Compound  System  Functional  Remark  Transition-state energy (relative to the separated reactants) [eV]
non-crystalline HfO₂ with 6.7 surface OH groups per square nanometer  reaction [C6H6N]* + GaCl3 → Cl* + [C6H6N]GaCl2 at a full inhibitor layer of aniline (bound by aniline + OH* → C6H6N* + H2O; 4.2 per nm²), A = 1.19 nm² per cell  optB88-vdW//r2SCAN+rVV10  not checked against measurements; from a constrained structure, not a true saddle; one patch of a glass that a learned potential made; the top may be a constrained point on the way into the layer  -0.18